Task: estimate the PBE result for the NiFe(11-20) surface (space group P-6m2) (6.2 Å thick) (remark: doubtful).
Answer: degree of spin polarisation around E_F -69.52 %

Q: What does LDA (VWN) give for a (111) film of Ni3Fe (about 10 Å thick, with Co for the outermost Ni) (remark: doubtful)?
A: The degree of spin polarisation around E_F is -62.72 %.

Q: What does PBEsol give for a (110)-oriented film of FeCo (ca. 8 Å thick, outermost cobalt exchanged for nickel)?
A: The degree of spin polarisation around E_F is -66.04 % and the highest spin moment of any atom is 2.960 Bohr magnetons.

Task: estimate the PBE result for CeLaAl2Si2 (space group Imm2).
Answer: degree of spin polarisation around E_F 78.13 % and highest spin moment of any atom 0.706 Bohr magnetons

Task: estimate the TPSS result for YCo3NiB (space group P6/mmm) (remark: doubtful).
Answer: degree of spin polarisation around E_F -42.01 % and highest spin moment of any atom 0.638 Bohr magnetons

Q: What does PBEsol give for a (0001)-oriented film of Ce2O3 (ca. 12 Å thick, outermost oxygen exchanged for selenium)?
A: The degree of spin polarisation around E_F is 62.23 % and the highest spin moment of any atom is 0.789 Bohr magnetons.

Task: estimate the PBEsol result for the (100) surface of HfVO4 (space group P-421m) (4.7 Å film) (remark: doubtful: differences from other cells or methods may come from unequal k-meshes, smearings or other settings).
Answer: degree of spin polarisation around E_F 99.63 %

Task: estimate the PBE result for a (111)-oriented film of Rh (ca. 9 Å thick, outermost rhodium exchanged for cobalt).
Answer: degree of spin polarisation around E_F -29.14 % and highest spin moment of any atom 2.106 Bohr magnetons

Task: estimate the PBEsol result for the Fe2CoPd(110) surface (space group P4/mmm) (3.8 Å thick) (remark: doubtful).
Answer: degree of spin polarisation around E_F -59.48 %

Q: What does r2SCAN give for silicon-site gallium in ThCo2Si2 (space group I4/mmm) (1 out of 10) (remark: doubtful: the average over energy may be far from the value at the Fermi level itself, and can even change the other way)?
A: The degree of spin polarisation around E_F is 23.33 %.

Q: What does vdW-DF-cx give for the (100) surface of Z phase (NbCrN) (7.5 Å thick) (remark: doubtful)?
A: The degree of spin polarisation around E_F is 17.65 % and the highest spin moment of any atom is 1.876 Bohr magnetons.

Task: estimate the PBEsol result for iron-site manganese in Co2FeAl (space group Fm-3m) (1 out of 8) (remark: doubtful: the average over energy may be far from the value at the Fermi level itself, and can even change the other way).
Answer: degree of spin polarisation around E_F 8.26 %

Task: estimate the PBEsol result for the (110) surface of MoFePt2 (space group P4/mmm) (7.7 Å film) (remark: doubtful).
Answer: degree of spin polarisation around E_F -15.59 %

Task: estimate the PBE result for the L12 Fe3Ga(111) surface (8.4 Å thick) (remark: doubtful).
Answer: degree of spin polarisation around E_F -60.92 %

Task: estimate the r2SCAN result for Cl substituting for Br in K2OsBr6 (space group Fm-3m) (1 in 24).
Answer: degree of spin polarisation around E_F -96.16 %, net μ_spin per cell 8 Bohr magnetons and highest spin moment of any atom 1.571 Bohr magnetons

Task: estimate the PBEsol result for the CeRuPO(100) surface (space group P4/nmm) (7.9 Å thick).
Answer: degree of spin polarisation around E_F 59.35 % and highest spin moment of any atom 0.459 Bohr magnetons

Task: estimate the PBE result for the (110) surface of Mn2NiAu (space group P4/mmm) (4.2 Å film) (remark: doubtful).
Answer: degree of spin polarisation around E_F -32.27 %

Q: What does PBE give for the CoAg(11-20) surface (space group P-6m2) (5.4 Å thick)?
A: The degree of spin polarisation around E_F is -73.10 % and the highest spin moment of any atom is 1.854 Bohr magnetons.

Q: What does PBEsol give for manganese-site chromium in MnS2 (space group Fd-3m) (with 25% chromium) (remark: doubtful: the average over energy may be far from the value at the Fermi level itself, and can even change the other way)?
A: The degree of spin polarisation around E_F is 25.05 %.

Task: estimate the PBE result for Ta2NbCo3Ge2Si (space group Amm2).
Answer: degree of spin polarisation around E_F -4.36 % and highest spin moment of any atom 0.409 Bohr magnetons

Task: estimate the PBE result for Sr2RuFeO6 (space group Fm-3m) (remark: not the ground state).
Answer: degree of spin polarisation around E_F 32.98 % and highest spin moment of any atom 3.448 Bohr magnetons